- NaLiMg2F6 (space group Amm2), -1% biaxial strain in the (100) plane: HSE06@PBE computed smallest direct gap 9.571 eV
- cuprite (red copper oxide): PBEsol+D3(BJ) computed smallest direct gap 0.585 eV; vs observed: band gap 2.2 eV (cuprite)
- orthorhombic Au1 Rb1 Se1 (space group Cmcm, orthorhombic), (100) in-plane biaxial strain of +2.4%: GW (G0W0@PBEsol) computed smallest direct gap 3.146 eV
- monoclinic Ga1 In1 O3 (space group Cm, monoclinic): HSE06@PBE computed smallest direct gap 2.637 eV; vs observed: Ga1 In1 O3 (β-Ga2O3 type, C2/m): band gap 3.3 eV (approximate)
- monoclinic ordered Mg₀.₂₅Cd₀.₇₅Te (space group Cm, monoclinic), (010) in-plane biaxial strain of -1.2%: HSE06@PBE computed smallest direct gap 1.894 eV
- trigonal SiC (carborundum) (space group P3m1, trigonal), at 3 gigapascals: HSE06@PBE computed smallest direct gap 3.923 eV; vs observed: SiC (cubic, F-43m) at ambient pressure: smallest direct gap 6.0 eV (300 K)
- orthorhombic Na5 Rb1 S6 (space group Amm2, orthorhombic): DFT-LDA computed smallest direct gap 1.579 eV
- monoclinic As1 Ga3 O12 P2 (space group C2, monoclinic), (001) in-plane biaxial strain of +1.6%: GLLB-SC computed smallest direct gap 6.917 eV